{"compound": "tetragonal TiWO4", "space_group": "I-4m2", "method": "PBEsol", "volume [Å³/atom]": 10.8}